Simulation summary

| crystal | space group | method | remark | result |
|---|---|---|---|---|
| tetragonal CoPdSi2 | P4/mmm | PET-OMat-S (machine-learned potential) | without LO-TO splitting | highest-frequency Γ mode without LO–TO splitting 378 1/cm |
| hexagonal InGaS2 | P-6m2 | GW (G0W0@PBE) | - | calculated band gap 1.94 eV |